First-principles data

[SevenNet-l3i5 (machine-learned potential)] CdPb3SSe3 (#71), ordered Imm2 structure with 42% unlike-atom pairs: incompressibility = 35 GPa